{"formula": "Rb2Cd(SeO3)2", "sg": "#166", "xc": "r²SCAN shifted to the HSE06 gap", "n(E ⊥ c) at 589 nm": 1.85, "refractive index along the c axis at 589 nm": 1.70}
{"formula": "Y2(CN2)NI", "sg": "#65", "xc": "r²SCAN shifted to the HSE06 gap", "refractive index na at 589 nm": 2.32, "refractive index along the b axis at 589 nm": 2.47, "refractive index along the c axis at 589 nm": 2.31}
{"formula": "RbCrP2O5S2", "sg": "#5", "xc": "r²SCAN shifted to the HSE06 gap", "principal refractive index at 589 nm (45° from a)": 1.74, "refractive index along the b axis at 589 nm": 1.74, "refractive index at 589 nm at 37° to the c axis": 1.86}
{"formula": "layered perovskite Li2SrTa2O7", "sg": "#63", "xc": "r²SCAN shifted to the HSE06 gap", "refractive index na at 589 nm": 2.07, "refractive index along the b axis at 589 nm": 2.04, "refractive index along the c axis at 589 nm": 2.04}
{"formula": "AuIrS2", "sg": "P2/c", "xc": "r²SCAN shifted to the HSE06 gap", "refractive index along the b axis at 589 nm": 3.84, "refractive index at 589 nm at 27° to the c axis": 4.19, "principal refractive index at 589 nm (35° from a)": 4.46}
{"formula": "C17H11Br2NO2", "sg": "#2", "xc": "r²SCAN+rVV10 shifted to the HSE06 gap", "n(589 nm) at 29° from the b axis": 1.80, "principal refractive index at 589 nm (43° from a)": 1.96, "refractive index at 589 nm at 15° to the c axis": 2.48}
{"formula": "radium vanadium fluoride RaV2F6", "sg": "#162", "xc": "r²SCAN+U shifted to the HSE06 gap", "n(E ⊥ c) at 589 nm": 1.52, "refractive index along the c axis at 589 nm": 1.51}
{"formula": "CaO2 (calcium dioxide)", "sg": "#139", "xc": "r²SCAN shifted to the HSE06 gap", "n(E ⊥ c) at 589 nm": 1.73, "refractive index along the c axis at 589 nm": 1.91, "experimental value": "refractive index = 1.895 (tetragonal, at 589 nm)"}